First-principles data

Within r2SCAN+rVV10, t-phase Hf₀.₅Zr₀.₅O₂ (space group P42/nmc) with 3.12 cation% In and 3.12 cation% Ta (stress-free, Hf₁₅Zr₁₅InTaO₆₄ SQS supercell, one configuration) (remark: the cell is held, and may deform if free) is found to have an effective polar-mode frequency of 159 cm^-1.
Within r2SCAN+rVV10, the polar Pca2₁ phase of Hf₀.₅Zr₀.₅O₂ with 18.8 cat.% Cr and compensating vacancies on 4.69% of O sites (stress-free, Hf₁₃Zr₁₃Cr₆O₆₁ SQS supercell, one configuration) (remark: the cell is held, and may deform if free) is found to have an effective polar-mode frequency of 298 cm^-1.
tetragonal (P42/nmc) ZrO₂ doped with 6.25 at.% Ti (cation basis) (stress-free, Zr₃₀Ti₂O₆₄ SQS supercell, one configuration) was studied in r2SCAN+rVV10 (remark: the cell is held, and may deform if free), where its effective polar-mode frequency equals 207 cm^-1.
tetragonal HfO₂ in P42/nmc with Sn at 6.25% of the cation sites and uncompensated O vacancies at 3.12% of the O sites (stress-free, Hf₃₀Sn₂O₆₂ SQS supercell, one configuration) was studied in r2SCAN+rVV10 (remark: the tetragonal cell is distorted, and is tetragonal only on average; the cell is held, and may deform if free), where its effective polar-mode frequency equals 204 cm^-1.